Relaxed structures from a DFT study of AlH3 adsorbed on Ni(111)

They can include metastable forms and reference structures, such as a clean host or a free molecule. Learned potentials proposed many of the starting structures, and made any amorphous part.

A slab (AlH3Ni64, net moment 37.8 μB), relaxed in rev-vdW-DF2 with the first 32 atoms held:
68
Lattice="9.8909 0 0 -4.9455 8.5658 0 0 0 20" pbc="T T F"
Ni 0 0 6
Ni 2.473 0 6
Ni 4.946 0 6
Ni 7.418 0 6
Ni -1.236 2.141 6
Ni 1.236 2.141 6
Ni 3.709 2.141 6
Ni 6.182 2.141 6
Ni -2.473 4.283 6
Ni 0 4.283 6
Ni 2.473 4.283 6
Ni 4.946 4.283 6
Ni -3.709 6.424 6
Ni -1.236 6.424 6
Ni 1.236 6.424 6
Ni 3.709 6.424 6
Ni 0 1.428 8.019
Ni 2.473 1.428 8.019
Ni 4.946 1.428 8.019
Ni 7.418 1.428 8.019
Ni -1.236 3.569 8.019
Ni 1.236 3.569 8.019
Ni 3.709 3.569 8.019
Ni 6.182 3.569 8.019
Ni -2.473 5.71 8.019
Ni 0 5.71 8.019
Ni 2.473 5.71 8.019
Ni 4.946 5.71 8.019
Ni -3.709 7.852 8.019
Ni -1.236 7.852 8.019
Ni 1.236 7.852 8.019
Ni 3.709 7.852 8.019
Ni 1.241 0.718 10.038
Ni 3.714 0.708 10.03
Ni 6.188 0.713 10.035
Ni 8.661 0.716 10.038
Ni 0.001 2.852 10.037
Ni 2.476 2.854 10.032
Ni 4.955 2.853 10.032
Ni 7.427 2.853 10.027
Ni -1.228 4.985 10.035
Ni 1.242 4.996 10.03
Ni 3.713 4.989 10.037
Ni 6.195 4.993 10.04
Ni -2.475 7.134 10.02
Ni 0.011 7.132 10.021
Ni 2.477 7.133 10.037
Ni 4.954 7.132 10.038
Ni 3.727 2.128 12.023
Ni 4.941 4.287 12.026
Ni -3.696 6.421 12.048
Ni 1.239 6.437 12.043
Ni 3.719 6.421 12.032
Ni -1.232 6.463 12
Ni 2.481 8.544 12.03
Ni -4.937 8.56 12.03
Ni -2.468 8.564 12.029
Ni 0.008 8.564 12.028
Ni 1.247 2.122 12.056
Ni 6.176 2.127 12.055
Ni 8.653 2.121 12.066
Ni 0.033 4.283 12.081
Ni 2.497 4.283 12.059
Ni 7.414 4.27 12.096
H 7.376 2.867 13
H 1.234 3.571 12.99
Al -1.22 5.162 13.906
H -1.202 5.137 15.493
